Computed values

r2SCAN run on Hf4CuN2 (space group Cmcm, #63) finished: enthalpy of formation = -1.23 eV/atom
r2SCAN, with faces that a learned potential relaxed and DFT didn't run on LaMg2Ni9 (space group R-3m, #166) finished: nanoparticle formation energy ΔEf at a size of 5 nm, using slab models relaxed only with a machine-learned interatomic potential = 0.006 eV/atom
the study of a defect (r2SCAN+rVV10, against HSE06's band edges) run on cinnabar-type mercury selenide, Ag dopant on a Hg site (Ag_Hg) finished: formation energy of the defect with the Fermi level at mid-gap, under growth conditions that favour it = 0.29 eV
PBEsol run on L21 CuAuZn2, (211) slab finished: surface energy per unit area = 1.20 J/m²